First-principles data

Task: estimate the HISS+SOC result for the (0 1 0) face of Al2Au2Zn (Pmmn) (8.7 Å film) (remark: doubtful: it includes the strain energy of another functional's geometry).
Answer: surface energy γ 1.1 J m-2

Task: estimate the r2SCAN result for the (0 1 0) face of Al4As2InSb3 (Cm) (4.3 Å film).
Answer: surface energy γ 0.5 J m-2

Task: estimate the PBEsol result for the (1 0 0) face of Ag5Br2F3 (C2/m) (5.1 Å film).
Answer: surface energy γ 0.2 J m-2

Q: What does r2SCAN give for the (1 1 0) face of MgTb (Pm-3m) (8.0 Å film)?
A: The surface energy γ is 0.7 J m-2.

Task: estimate the PBEsol result for the (11-20) face of KSbZn (P63/mmc) (6.7 Å film).
Answer: surface energy γ 0.5 J m-2

Task: estimate the r2SCAN+SOC result for the (0001) face of Ba3Pt3Sr (R-3) (12.0 Å film).
Answer: surface energy γ 0.4 J m-2

Q: What does MACE-MPA-0 (machine-learned potential) give for the (100) surface of Pt2Ni (I4/mmm) (6.8 Å film)?
A: The surface energy γ is 2.0 J m-2.

Task: estimate the MACE-MPA-0 (machine-learned potential) result for the (110) surface of MnFe3CoNi (P4mm) (3.5 Å film).
Answer: surface energy γ 2.2 J m-2

Task: estimate the LDA result for the (1 0 0) face of InSeTl (C2/m) (5.4 Å film) (remark: doubtful: it includes the strain energy of another functional's geometry).
Answer: surface energy γ 0.3 J m-2

Q: What does LDA give for the (110) surface of TiMo3 (Fm-3m) (8.8 Å film) (remark: doubtful: it includes the strain energy of another functional's geometry)?
A: The surface energy γ is 3.1 J m-2.

Q: What does AM05 give for the (11-20) surface of BaSr2Ca4 (P3m1) (8.0 Å film) (remark: doubtful: it includes the strain energy of another functional's geometry)?
A: The surface energy γ is 0.6 J m-2.

Q: What does PBEsol give for the (10-10) face of InLaO3 (P63/mmc) (13.2 Å film)?
A: The surface energy γ is 0.8 J m-2.